Simulation summary

We ran r2SCAN on PdPt12Sn3 (space group P4/mmm, No. 123) and found that its volume-normalized absorption cross section of a small nanosphere in water (400–700 nm) is 12 μm²/μm³ and its volume-normalized absorption cross section of a small nanosphere in water (700–1350 nm) is 3.5 μm²/μm³.

We ran r2SCAN on Sc3Ru2Pd (space group P4/mmm, No. 123) and found that its volume-normalized absorption cross section of a small nanosphere in water (400–700 nm) is 17 μm²/μm³ and its volume-normalized absorption cross section of a small nanosphere in water (700–1350 nm) is 6.2 μm²/μm³.